First-principles data

interstitial H near the interface of amorphous ZrO2 on amorphous Al2O3, 1.4 Å into the amorphous Al2O3 from interface 2, bonded to 1 O at charge +1, bonded to 1 Zr at charge -1 by DFT-HSE06 (remark: one site in one model; shallow levels aren't counted; includes a wider rearrangement of the stack; its depth differs with its charge) → stable charge with the Fermi level at the VBM of amorphous ZrO2 1 e, stable charge with the Fermi level at the CBM of amorphous ZrO2 -1 e
O vacancy near the amorphous ZrO2/amorphous SiO2 interface, layer: amorphous ZrO2, distance from interface 2: 4.7 Å, bonded atoms: 2 Zr by DFT-r2SCAN (remark: one site in one model; shallow levels aren't counted; includes a wider rearrangement of the stack; a lower structure may be missing) → stable charge with the Fermi level at the VBM of amorphous ZrO2 2 e, stable charge with the Fermi level at the CBM of amorphous ZrO2 0.00 e